Relaxed structures from a DFT study of Zr on Hf's site next to interstitial N in HfO2 (P21/c)

They can include metastable forms, forms that only their symmetry keeps from distorting, and reference structures, such as a clean host or a free molecule. Many lattices were held, and may come from another functional. Learned potentials proposed many of the starting structures, and made any amorphous part.

A supercell with the defect (47 Hf, 1 N, 96 O and 1 Zr atoms, charge +2, net moment 1 μB), relaxed in HSE06:
145
Lattice="-4.2489 10.3633 -5.2169 4.2489 10.3633 5.2169 11.0918 -5.1816 -5.2374" pbc="T T T"
Hf 7.589 5.478 -8.942
O 6.141 6.562 -7.959
O 6.564 3.931 -7.719
O 6.654 9.044 -7.733
O 3.361 6.045 -7.054
O 8.501 6.043 -7.116
O 8.412 0.714 -6.96
O 8.507 11.238 -7.048
Hf 5.095 10.166 -6.762
Hf 5.053 4.959 -6.725
Zr 7.349 2.389 -6.359
Hf 2.257 7.564 -6.371
Hf 7.3 7.563 -6.322
O 9.051 -1.767 -6.079
O 3.947 8.631 -6.058
O 3.889 3.467 -6.019
O 9.033 3.531 -5.991
O 9.019 8.638 -6.036
O -1.169 8.64 -5.943
O 10.846 1.258 -5.368
O 0.65 6.455 -5.353
O 10.827 -3.915 -5.343
O 5.736 1.262 -5.347
O 5.733 6.44 -5.345
O 10.851 6.426 -5.331
O 0.635 11.62 -5.333
O 5.745 11.624 -5.342
O 10.999 11.609 -5.325
O 6.205 3.927 -5.106
O 1.208 9.143 -5.145
O 6.23 9.101 -5.119
O 8.05 6.862 -4.467
O 8.055 1.743 -4.433
O 2.916 6.919 -4.428
O -2.152 11.979 -4.44
O 2.942 12.113 -4.414
O 8.066 12.062 -4.445
Hf 9.737 -2.336 -4.164
Hf 4.667 2.791 -4.152
Hf -0.147 7.964 -4.225
Hf 9.767 2.814 -4.138
O -2.177 7.092 -4.121
Hf 4.659 7.983 -4.143
Hf 9.72 7.966 -4.145
Hf -0.469 13.159 -4.138
Hf 4.667 13.183 -4.145
Hf 9.74 13.176 -4.145
Hf 6.878 0.235 -3.728
Hf 11.992 0.208 -3.709
Hf 1.807 5.359 -3.686
Hf 6.862 5.382 -3.698
Hf 11.993 5.395 -3.693
Hf 1.803 10.63 -3.692
Hf 6.869 10.574 -3.706
Hf 6.863 15.756 -3.722
Hf 11.903 10.438 -3.642
O 8.598 -0.835 -3.447
O 3.494 4.296 -3.405
O 8.588 4.307 -3.407
O -1.857 9.138 -3.386
O 3.48 9.5 -3.424
O 8.586 9.482 -3.412
O 3.471 14.69 -3.4
O 8.568 14.671 -3.441
N -2.497 7.963 -3.138
O 10.411 11.699 -2.753
O 5.305 1.326 -2.735
O 10.44 1.337 -2.737
O 0.233 6.524 -2.742
O 5.3 6.509 -2.729
O 10.421 6.521 -2.732
O 0.167 11.679 -2.719
O 5.302 11.696 -2.733
O 5.304 16.878 -2.734
O 0.602 9.063 -2.554
O 5.792 -1.334 -2.528
O 0.668 3.833 -2.511
O 5.79 3.84 -2.492
O 10.906 3.848 -2.519
O 5.783 9.023 -2.508
O 10.886 9.021 -2.515
O 0.673 14.207 -2.482
O 5.784 14.21 -2.517
O 2.508 0.871 -1.829
O 7.618 0.878 -1.823
O 2.505 6.033 -1.803
O 12.711 6.024 -1.804
O 7.619 6.068 -1.825
O 2.491 11.231 -1.8
O 7.609 11.24 -1.824
O 2.492 16.439 -1.718
Hf 4.229 -0.196 -1.563
Hf -0.89 4.958 -1.523
Hf 4.229 4.958 -1.515
Hf 9.328 4.967 -1.542
Hf 4.228 10.147 -1.535
Hf 9.309 10.16 -1.519
Hf -0.888 15.324 -1.52
Hf 4.221 15.324 -1.545
Hf -0.862 10.202 -1.444
Hf 1.329 2.365 -1.092
Hf 6.452 2.381 -1.093
Hf 11.562 2.372 -1.107
Hf 1.333 7.545 -1.081
Hf 11.546 7.546 -1.085
Hf 6.44 7.553 -1.088
Hf 1.34 12.75 -1.072
Hf 6.433 12.739 -1.097
Hf 1.305 17.987 -1.15
O 13.302 3.433 -0.831
O 3.034 3.45 -0.791
O 8.155 3.476 -0.797
O 3.035 8.643 -0.822
O 8.145 8.655 -0.797
O 3.052 13.812 -0.817
O 4.874 6.438 -0.113
O 9.979 6.435 -0.125
O 4.864 11.632 -0.118
O 0.247 3.922 0.11
O 5.344 3.929 0.126
O 10.478 3.922 0.088
O 0.263 9.113 0.104
O 5.341 9.116 0.101
O 10.467 9.109 0.087
O 0.213 14.25 0.129
O 5.351 14.303 0.095
O 0.25 19.481 0.113
O 2.068 6.897 0.783
O 7.172 6.902 0.814
O 12.279 6.923 0.793
O 2.054 12.114 0.828
O 7.186 12.075 0.781
Hf 3.781 7.986 1.056
Hf 8.9 7.985 1.072
Hf 3.793 13.172 1.073
Hf 6.003 5.397 1.531
Hf 6.012 10.59 1.505
O 2.639 14.757 1.739
O 2.611 4.289 1.819
O 2.624 9.501 1.8
O 7.709 9.473 1.82
O 4.446 6.53 2.495
O 4.442 11.691 2.497
O 4.927 9.027 2.71
Hf 3.338 10.153 3.68
